With r2SCAN+rVV10, we obtain for layered hexagonal Al₀.₆₇Sc₀.₃₃N, held flat, with Ge substituted on 6.25% of cation sites and 2.08% of cation sites left vacant for charge compensation (stress-free, one quasi-random Al28Sc16Ge3N48 cell) (remark: not checked against measurements) an energy referenced to the wurtzite polymorph of 100.1 meV per formula unit.